Task: estimate the HSE result for Mg on Al's site next to interstitial H in θ-Al2O3 [C2/m] (charge -1, spin 1/2, on the Al site with 6 O at a mean 1.93 Å, about C1 symmetry) (remark: this charge is never the stable one).
Answer: net spin on all the Al atoms 0.10 electrons, net spin on all the H atoms 0.50 electrons, net spin on all the Mg atoms 0.00 electrons and net spin on all the O atoms 0.41 electrons

Task: estimate the r2SCAN on HSE06 geometries result for W at the Al position in wurtzite AlN [P6_3mc] (charge state -1, S = 2, approximately Cs symmetry) (remark: sensitive to the k-mesh).
Answer: net spin on all the Al atoms 0.61 electrons, net spin on all the N atoms 0.96 electrons and net spin on all the W atoms 2.43 electrons